{"compound": "dried amorphous SiO2, with strained, exposed Si and 1.4 free OH per nm²", "system": "surface O atom (bonded to H and Si, and to Hf of the adsorbate; 0.2 Å above the adsorbate-free surface's top heavy atom) beside reacted HfF4 (split into F2Hf (on O) and 2 × F (on Si)), coverage 0.69 per nm²", "method": "PBEsol ΔSCF on r²SCAN+rVV10 geometries", "remark": "its lab check passed, but had no case like this; one small patch, and a learned potential made the glass; the surface is metastable, as it has a lower form; other products may be lower", "O 1s binding energy (referenced to the vacuum level of the adsorbate-free surface, calibrated to one measured line) [eV]": 539.65, "ΔEB(O 1s) relative to the substrate line [eV]": 1.48}
{"compound": "OH-terminated amorphous Al2O3 (7.2 OH nm⁻²)", "system": "surface O atom (bonded to H and 2 Al; donating an H bond to O; 2.5 Å below the adsorbate-free surface's top heavy atom) beside intact adsorbed SiH2I2, at a coverage of 0.90/nm²", "method": "r²SCAN ΔSCF on r²SCAN+rVV10 geometries", "remark": "its lab check passed, but had no case like this; one small patch, and a learned potential made the glass; the surface is metastable, as it has a lower form; partly dissociated, with a bond stretched by over 18%; a bond of the surface opens", "O 1s binding energy (referenced to the vacuum level of the adsorbate-free surface, calibrated to one measured line) [eV]": 537.95, "ΔEB(O 1s) relative to the substrate line [eV]": 1.91, "O 1s core-level shift excluding final-state screening, relative to the same line of the substrate [eV]": 1.44, "final-state component of the O 1s CLS (referenced to the substrate line) [eV]": 0.47}
{"compound": "hydroxylated m-HfO2(-111) with terminal and bridging OH coverages of 2.3 and 2.3 nm⁻²", "system": "O atom (in C4H10O3P; bonded to H and P; donating an H bond to O) of reacted BuPO3H2 (split into C4H10O3P (on Hf) and H (on O)), at a coverage of 0.76/nm²", "method": "PBEsol ΔSCF on r²SCAN+rVV10 geometries", "remark": "its lab check passed, but had no case like this; other products may be lower", "O 1s binding energy (referenced to the vacuum level of the adsorbate-free surface, calibrated to one measured line) [eV]": 537.74, "ΔEB(O 1s) relative to the substrate line [eV]": 2.39}